vdW-DF-cx run on HfZrIn6 (P4/mmm) (remark: doubtful: it includes the strain energy of another functional's geometry) finished: energy relative to the P4/nmm ordering = -0.073 meV/atom
hybrid DFT (HSE06) run on AlGaSnBi2 (P42/mmc) (remark: doubtful: it includes the strain energy of another functional's geometry) finished: energy relative to the P4/nmm ordering = -2.880 meV/atom
vdW-DF3-opt2 run on In2AsP (Imma) (remark: doubtful: it includes the strain energy of another functional's geometry) finished: energy relative to the P4/nmm ordering = 1.067 meV/atom